First-principles data

At the HSE06 level, a Li-on-Ga substitution (Li_Ga) in wurtzite GaN (P6_3mc, No. 186) (defect charge of -2) shows an interatomic separation r(Li-N) for the 3 N atoms closest to Li of 2.02 Å, a longitudinal force constant ΦL(Li–N) for the 3 N atoms nearest to Li of 1.9 eV/Å², a Li–N distance (4th nearest N atom) of 2.05 Å and a Li–N stretching force constant for the 4th nearest N atom of 1.6 eV/Å².
At the r2SCAN level, interstitial Li in wurtzite AlN (P63mc) (charge +1) shows a Li–N distance (4th to 6th nearest N atoms) of 2.43 Å and a bond-stretching force constant k between Li and its 4th through 6th closest N atoms of -1.3 eV/Å².